Simulation summary

crystal; space group; system; theory; remark; result
Ag4CdGe2S7; Cc, No. 9; substitutional Cl on the S site (Cl_S) (site 6 of 7), 1 in 14; DFT-r2SCAN; -; "net spin magnetisation per cell 1 μ_B; maximum site-projected spin moment 0.209 μ_B"
MgBi2Te4; -; substitutional Sn on the Bi site (Sn_Bi) in a sheet, 1 in 8; DFT-r2SCAN; doubtful: the moment doesn't fit the electron count, so bands are partly filled on this k-mesh; "net spin magnetisation per cell 0.556 μ_B; maximum site-projected spin moment 0.080 μ_B"
BaCdP2O7; P-1, No. 2; substitutional F on the O site (F_O) (site 2 of 7), 1 in 28; BEEF-vdW; -; "net spin magnetisation per cell 1 μ_B; maximum site-projected spin moment 0.210 μ_B"
Bi4Si3O12; I-43d, No. 220; substitutional Co on the Si site (Co_Si), 1 in 6; GAM; -; "net spin magnetisation per cell 5 μ_B; maximum site-projected spin moment 2.967 μ_B"
Cs4FeO3; P-1, No. 2; neutral O self-interstitial (O_i), 32-atom cell; r2SCAN+rVV10; -; "net spin magnetisation per cell 16 μ_B; maximum site-projected spin moment 3.732 μ_B"
Bi2O2Se; I4/mmm, No. 139; substitutional Cr on the Bi site (Cr_Bi), 1 in 10; PBEsol+SOC; -; "net spin magnetisation per cell 2.971 μ_B; maximum site-projected spin moment 2.890 μ_B; largest orbital moment magnitude on any atom 0.010 μ_B"
SnPS3; -; substitutional Tl on the Sn site (Tl_Sn) in a sheet, 25% Tl; vdW-DF; -; "net spin magnetisation per cell 1 μ_B; maximum site-projected spin moment 0.180 μ_B"
Sr2CoNbO6; Fm-3m; Cl substituting for O, 1 in 24; DFT-r2SCAN; -; "net spin magnetisation per cell 15 μ_B; maximum site-projected spin moment 2.961 μ_B"